Q: What does r2SCAN+D3(BJ) give for Sb substituting for Se in Ta3NbS7Se (P3m1) (1 in 4) (remark: doubtful: the cells may differ in a second way, such as a distortion that only some of them made, so their differences needn't come from the stated change)?
A: The electronic DOS in a window of about ±0.4 eV centered on the Fermi energy is 0.555 states/eV per atom.

Q: What does HSE06@PBE give for carbon at the nitrogen position (site 1 of 8) in monoclinic GeSi$_{5}$N$_{8}$ (No. 6) (1/16 substitution)?
A: The theoretical widest band gap in the vicinity of the Fermi level is 2.094 eV, the theoretical energy separation between the highest filled and lowest empty states is 1.704 eV, the cell spin magnetic moment is 1 μB and the highest spin moment of any atom is 0.232 μB.

Task: estimate the PBEsol result for hexagonal HfGa(11$\bar{2}$0) (No. 187) (t$_{film}$ = 7.8 Å) (remark: doubtful: it includes the strain energy of another functional's geometry).
Answer: surface formation energy 1.50 J m⁻²

Task: estimate the PBEsol result for orthorhombic HfTi$_{2}$VO$_{8}$ (No. 35).
Answer: electronic DOS in a window of about ±0.4 eV centered on the Fermi energy 0.310 states/eV per atom, DOS spin polarization near E$_{F}$ 86.88 % and highest spin moment of any atom 0.715 μB

Task: estimate the PBEsol result for a neutral W vacancy in NbWC2 (P-6m2) (32-atom cell).
Answer: electronic DOS in a window of about ±0.4 eV centered on the Fermi energy 0.284 states/eV per atom

Q: What does rev-vdW-DF2 give for hexagonal WSSe (No. 187)?
A: The lattice constant a is 3.233 Å and the lattice constant c is 12.75 Å.

Task: estimate the PBEsol+D3 result for trigonal InAlN$_{2}$(11$\bar{2}$0) (No. 156) (t$_{film}$ = 8.2 Å).
Answer: electron affinity 4.23 eV

Q: What does PBEsol give for an In(P)^0 center (next to 3 Ga and 1 In) in InGaAl2P4 (indium gallium aluminum phosphide) (P3m1) (32-atom simulation cell, with respect to the elemental phases)?
A: The ΔE$_{f}$ is 2.40 eV.